Computed values

When the (1 0 1) facet of theta-Al2Cu (slab thickness = 3.8 Å) is calculated with PBEsol, the density of states N(E) averaged over approximately EF ± 0.2 eV is 0.548 states/eV per atom.